First-principles data

| Formula | Space group | Case | Theory | Calculated min. direct gap [eV] |
|---|---|---|---|---|
| monoclinic Ge2N8Si2SnZr | Pm | ε_biax = -3% in the (010) plane | r2SCANh | 3.093 |
| Y2HfZrO7 | Cm | - | GW (G0W0 from PBE) | 5.950 |